Calculated properties

Within HSE06, an Al atom (bonded to 5 O at 1.76 to 2.17 Å; 5.2 Å into the amorphous Al2O3 from the interface) in a stack of Al2O3/In0.5Ga0.5As(001) stack (As-terminated substrate) (remark: one small model of the interface; the alloy is an ordered stand-in) is found to have an intrinsic-atomic-orbital (IAO) charge of Al (ground state) of 1.33 e.

Within HSE06, an Al atom (bonded to 4 O at 1.70 to 1.85 Å; 4.4 Å from the defect's centre; 1.2 Å into the amorphous Al2O3 from the interface) at interstitial H (charge +1; 0.4 Å into the amorphous Al2O3 from the interface) in a stack of amorphous SiO2 with an amorphous Al2O3 overlayer (remark: one small model of the interface) is found to have an intrinsic-atomic-orbital (IAO) charge of Al (ground state) of 1.38 e.